At the transition-state theory on optB88-vdW//r2SCAN+rVV10 level, methoxytrimethylsilane adsorbed on a-SiO₂ (4.1 OH/nm²) (1.45 nm² surface unit cell) (remark: not checked against measurements; one patch of a glass that a learned potential made; the slab has a lower form) shows a Arrhenius activation energy of molecular desorption (250 °C) of 1.15 eV, a log10 of the rate constant of molecular desorption in s⁻¹ (150 °C) of 4.5, a log10 of the rate constant of molecular desorption in s⁻¹ (250 °C) of 7.1, a log10 of the rate constant of molecular desorption in s⁻¹ (350 °C) of 8.9 and a log10 of the rate constant of molecular desorption in s⁻¹ (450 °C) of 10.2.

At the transition-state theory on r2SCAN+rVV10 level, tricarbonyl(trimethylenemethane)ruthenium adsorbed on a full inhibitor layer of butanoic acid (bound by nPrCOOH + NH2* → C4H7O2* + NH3; 4.3 per nm²), less one molecule per cell, on amorphous Si₃N₄, surface groups: 4.3 NH₂/nm² + 4.3 NH/nm² (1.16 nm² surface unit cell) (remark: not checked against measurements; one patch of a glass that a learned potential made; the slab has a lower form; with estimated vibrations) shows a Arrhenius activation energy of molecular desorption (250 °C) of 0.49 eV, a log10 of the prefactor of molecular desorption in s⁻¹ (250 °C) of 17.6, a log10 of the rate constant of molecular desorption in s⁻¹ (150 °C) of 11.7 and a log10 of the rate constant of molecular desorption in s⁻¹ (250 °C) of 12.8.

According to transition-state theory on optB88-vdW//r2SCAN+rVV10, MoOF4 adsorbed on a full inhibitor layer of acetic acid (bound by AcOH → C2H3O2* + ½ H2; 7.4 per nm²), less one molecule per cell, on bare W(110) slab (1.48 nm² surface unit cell) (remark: not checked against measurements; the inhibitors move aside, over an unknown barrier; with estimated vibrations) has a Arrhenius activation energy of molecular desorption (400 °C) of 1.19 eV, a log10 of the rate constant of molecular desorption in s⁻¹ (250 °C) of 7.1, a log10 of the rate constant of molecular desorption in s⁻¹ (400 °C) of 9.6 and a log10 of the rate constant of molecular desorption in s⁻¹ (550 °C) of 11.2.